{"compound": "hydrogenated amorphous silicon (a-Si:H) containing 10% hydrogen (H12Si108 supercell)", "system": "reaction Si-Si + HF → Si-F + H-Si of one molecule with one Si-Si bond, at one 2.49 Å bond picked for a low transition state, with the attacked Si bonded to 4 Si, and the leaving Si to 4 Si at angles of 82°, 111° and 132° to the bond, with the molecule beside it, before it reacts", "method": "r2SCAN+rVV10", "remark": "a learned potential made the glass", "distance from the attacked Si to the leaving Si [Å]": 2.54, "distance from the attacked Si to the molecule's F [Å]": 3.27, "distance from the molecule's F to the transferred H [Å]": 0.96, "distance from the leaving Si to the transferred H [Å]": 2.67}
{"compound": "amorphous SiC:H dielectric whose H atomic fraction is 42% (represented by Si40C44H60)", "system": "reaction Si-Si + H2 → Si-H + H-Si of one molecule with one Si-Si bond, at one 2.4 Å bond picked for a low transition state, with the attacked Si bonded to 3 C and 1 Si, and the leaving Si to 3 C and 1 Si at angles of 96°, 101° and 118° to the bond, in the product", "method": "r2SCAN+rVV10", "remark": "the glass is a bond-switching model", "distance from the attacked Si to the leaving Si [Å]": 3.50, "distance from the attacked Si to the molecule's attacking H [Å]": 1.48, "distance from the molecule's attacking H to the transferred H [Å]": 3.93, "distance from the leaving Si to the transferred H [Å]": 1.47}